{"formula": "bulk diffusion of S in fcc Rh", "xc": "r2SCAN", "remark": "this method missed its lab check", "relative stability of substitutional S (energy above the lowest-energy S state there) [eV]": 0.00, "energy of the S–vacancy pair on the Rh lattice sites above the S ground-state configuration there [eV]": 1.12, "energy of the S interstitial/interstitialcy relative to the lowest-energy S configuration there [eV]": 0.86}
{"formula": "S diffusion along the Σ5 (310)[001] symmetric tilt grain boundary in fcc Cu", "xc": "PBEsol", "remark": "the same calculation in r2SCAN missed its lab check", "relative stability of substitutional S (energy above the lowest-energy S state there) [eV]": 0.00, "energy of the S–vacancy pair on the Cu lattice sites above the S ground-state configuration there [eV]": 0.46, "energy of the S interstitial/interstitialcy relative to the lowest-energy S configuration there [eV]": 0.31}